First-principles data

Formula & Space group & Theory & Remark & Result \\
\hline
Mn5AgAs2 & I4/mmm & r2SCAN+rVV10 & the magnetic order is undecided & largest atomic magnetic moment 3.97 Bohr magnetons; magnetisation μ0M 0.28 T; magnitude of the spin polarization at the Fermi level 4 %; lowest energy among non-FM spin configurations, referenced to FM -136 meV per magnetic atom \\
NiMo6Te8 & P-1 & r2SCAN & - & largest atomic magnetic moment 0.87 Bohr magnetons; magnetisation μ0M 0.00 T; magnitude of the spin polarization at the Fermi level 0.00 % \\
Mo2 O6 Si1 & No. 4 & r2SCAN & - & largest atomic magnetic moment 0.35 Bohr magnetons; magnitude of the spin polarization at the Fermi level 13 % \\
MoO3(SeO2)(NO2) & I4cm & r2SCAN+rVV10 & the magnetic order is undecided & largest atomic magnetic moment 0.15 Bohr magnetons; magnetisation μ0M 0.07 T; magnitude of the spin polarization at the Fermi level 91 % \\